Within r2SCAN meta-GGA, Cd3 In2 O8 Si1 (Cm, monoclinic) is found to have a hole mass (harmonic mean over directions) of 2.067 m_e. Ba2 Co6 P5 (I4/mmm, tetragonal) was studied in DFT (PBE), where its lattice constant a equals 3.708 Å and its lattice constant c equals 30.67 Å. ordered AlSe0.5S0.5 (R3m, rhombohedral) (cell parameters taken from Ga2SeS) was studied in GW (G0W0@PBE), where its computed band gap equals 2.00 eV. sulvanite Cu3NbS4 (-1% [001] uniaxial strain) was studied in DFT-LDA, where its hole mass (harmonic mean over directions) equals 0.718 m_e, its energy relative to the unstrained cell equals 0.662 meV/atom and its uniaxial stress, positive in tension equals -1.136 GPa.